Calculated properties

Crystal & Space group & Case & expt. & Functional & Theoretical width of the largest electronic gap close to E$_{F}$ [eV] & Theoretical energy separation between the highest filled and lowest empty states [eV] \\
\hline
GeBi$_{2}$Te$_{4}$ & R$\bar{3}$m & Hg$_{\mathrm{Bi}}$, 12.5% Hg doping & undoped GeBi2Te4 (R-3m): band gap = 0.2 eV (0 K) & HSE06 & 1.076 & 0.000 \\